At the PET-OMat-S (machine-learned potential) level, tetragonal Ni5Li in P4/mmm shows a lowest zone-center optical phonon frequency (negative if imaginary) of 86.27 1/cm.

According to r2SCAN, triclinic ZnGa2S2Te2 in P1 has a cell parameter a of 5.577 angstrom, a unit-cell edge length b of 5.772 angstrom, a c-axis length of 6.772 angstrom, a mass per unit volume of 4.818 g/cm³, an average nearest-neighbor distance of 2.404 angstrom and a mean separation ⟨d⟩ between sulfur and its 3 closest neighbors of 2.331 angstrom.

At the PBEsol level, Ga3AlNAs3 in Pmm2 shows a cell volume per atom of 19.4 Å³/atom.

At the WC level, tetragonal BaAu2P2 in I4/mmm shows a DOS within ~0.2 eV of E_F of 0.226 states/eV per atom.